Computed values

LC-ωPBE-D3(BJ)/SMD//B3LYP-D4 predicts that Si-Ge bond breaking by F⁻(aq) in SiGe modeled as a SiH₂(GeH₃)-GeH₃ cluster (2 further explicit waters, etchant at 1 mol/L, associative path) (remark: this method missed its lab check) has a complexation free energy at 25 °C (reactant complex minus separated reactants) of 34.7 kJ mol⁻¹, a ΔG‡(TS1) vs. separated reactants (Si–F formation, 25 °C) of 61.9 kJ mol⁻¹, a Gibbs free energy of the first intermediate (adduct) relative to the separated reactants at 25 °C of 39.9 kJ mol⁻¹, a Gibbs energy of the 2nd intermediate with respect to the infinitely separated reactants at 25 °C (bond ruptured, new group attached to the centre) of 80.7 kJ mol⁻¹, a ΔG(isolated reactants → IM3) at 25 °C (bond broken and new group on the center in IM3) of 79.6 kJ mol⁻¹ and a G_rel of the 4th TS (H transfer, 25 °C, zero at separated reactants) of 81.7 kJ mol⁻¹.